Calculations on a Ba atom occupying an Y lattice site (BaY) in tetragonal yttrium oxyfluoride with the study of a defect (r2SCAN, along one configuration coordinate) yield a full width at half-maximum (FWHM) of the defect-related PL band at 300 K of 0.78 eV and a defect electron-phonon coupling strength (Huang-Rhys S) of 30.6.